{"compound": "MnLa2Se2Te2", "system": "two-dimensional structure", "method": "PBE", "E_vac − E_VBM [eV]": 5.92}
{"compound": "antimony sulfide bromide (SbSBr)", "system": "two-dimensional structure", "method": "LDA", "E_vac − E_VBM [eV]": 6.04}
{"compound": "bismuth trisulfide (Bi2S3)", "system": "two-dimensional structure, +2% equibiaxial in-plane strain", "method": "WC", "E_vac − E_VBM [eV]": 6.71}
{"compound": "PbZrBr6", "system": "sheet, +3% biaxial strain in its plane", "method": "r2SCAN", "E_vac − E_VBM [eV]": 7.44}
{"compound": "Sc2SSe2", "system": "two-dimensional structure", "method": "PBE", "E_vac − E_VBM [eV]": 6.36}
{"compound": "WMoSe4", "system": "two-dimensional structure, +1.6% uniaxial strain along the shortest lattice vector", "method": "HSE06@PBE", "E_vac − E_VBM [eV]": 5.35}
{"compound": "GeBiGaSe4", "system": "two-dimensional structure", "method": "PBE", "E_vac − E_VBM [eV]": 5.35}
{"compound": "InSbSTe2", "system": "sheet", "method": "PBE", "remark": "doubtful", "E_vac − E_VBM [eV]": 6.20}